Calculated properties

Task: estimate the PBEsol on HSE06 geometries result for sulfur incorporated on the nitrogen sublattice adjacent to a missing nitrogen atom in α-GaN (charge +1, spin 1/2, about C1 symmetry, nucleus: Ga with 3 N at 1.93 to 1.95 Å, with the most spin) (remark: the isotropic part lacks core polarization).
Answer: gallium-69 contact hyperfine constant 599 MHz and axial hyperfine coupling constant b of ⁶⁹Ga (with A∥ = a + 2b) 30.8 MHz